4H-silicon carbide, C vacancy, 4H polytype, hexagonal (h) C site, charge +2, no free-carrier scattering, averaged over directions by PBEsol (partly with r2SCAN force constants) + T-matrix and Boltzmann transport (remark: the same calculation in r2SCAN missed its lab check on dopants that give free carriers; the defect's scattering is probably a little low; from a small supercell, whose images affect the defect strongly; a lower structure may have been missed; this charge state may not be the stable one) -> lattice thermal conductivity at 300 K (1e17 defects/cm³) 423 W/(m K), lattice thermal conductivity at 300 K (1e18 defects/cm³) 405 W/(m K), lattice thermal conductivity at 300 K (1e19 defects/cm³) 319 W/(m K), lattice thermal conductivity at 300 K (1e20 defects/cm³) 170 W/(m K)
alpha-Ga2O3 (R-3c), Mo on Ga's site, charge +3, no free-carrier scattering, 1e20 defects/cm³, averaged over directions by PBEsol (partly with r2SCAN force constants) + T-matrix and Boltzmann transport (remark: the same calculation in r2SCAN missed its lab check on dopants that give free carriers; the change in the bonds probably reaches beyond the atoms calculated) -> lattice thermal conductivity at 300 K (with only the defect's mass change) 15.1 W/(m K)
wurtzite aluminum nitride, yttrium substitutional on aluminum, neutral, 1e20 defects/cm³, averaged over directions by PBEsol (partly with r2SCAN force constants) + T-matrix and Boltzmann transport (remark: the same calculation in r2SCAN missed its lab check) -> lattice thermal conductivity at 300 K (free paths limited by boundaries to 20 nm) 28.1 W/(m K), lattice thermal conductivity at 300 K (free paths limited by boundaries to 100 nm) 56.5 W/(m K), lattice thermal conductivity at 300 K (free paths limited by boundaries to 1000 nm) 84.8 W/(m K)
indium gallium zinc oxide (R3m), yttrium substitutional on indium, ordered model, neutral, averaged over directions by PBEsol (partly with r2SCAN force constants) + T-matrix and Boltzmann transport (remark: the same calculation in r2SCAN missed its lab check; the real, disordered material conducts heat much less well) -> lattice thermal conductivity at 300 K (1e17 defects/cm³) 23.2 W/(m K), lattice thermal conductivity at 300 K (1e18 defects/cm³) 23.2 W/(m K), lattice thermal conductivity at 300 K (1e19 defects/cm³) 23.2 W/(m K), lattice thermal conductivity at 300 K (1e20 defects/cm³) 22.6 W/(m K), lattice thermal conductivity at 300 K (1e21 defects/cm³) 19.3 W/(m K)
α-Al2O3 (R-3c), Au on Al's site, charge +2, no free-carrier scattering, 1e20 defects/cm³, averaged over directions by PBEsol (partly with r2SCAN force constants) + T-matrix and Boltzmann transport (remark: the same calculation in r2SCAN missed its lab check on dopants that give free carriers; the defect's scattering is probably a little low; may not be converged in the phonon mesh) -> lattice thermal conductivity at 300 K (free paths limited by boundaries to 20 nm) 9.91 W/(m K), lattice thermal conductivity at 300 K (free paths limited by boundaries to 100 nm) 14.2 W/(m K), lattice thermal conductivity at 300 K (free paths limited by boundaries to 1000 nm) 19.4 W/(m K)
C (Fd-3m), La on C's site, charge +1, no free-carrier scattering by HSE06 (partly with r2SCAN force constants) + T-matrix and Boltzmann transport (remark: the same calculation in r2SCAN missed its lab check on dopants that give free carriers; rough, as it's largely extrapolated to long waves; from a small supercell, whose images affect the defect strongly) -> lattice thermal conductivity at 300 K (1e21 defects/cm³) 98.6 W/(m K)
cubic aluminum arsenide, antimony substitutional on aluminum, neutral, 1e20 defects/cm³ by PBEsol (partly with r2SCAN force constants) + T-matrix and Boltzmann transport (remark: the same calculation in r2SCAN missed its lab check; from a small supercell, whose images affect the defect strongly) -> lattice thermal conductivity at 300 K (with only the defect's mass change) 34.5 W/(m K), lattice thermal conductivity at 300 K (with only the defect's force-constant change) 23.3 W/(m K)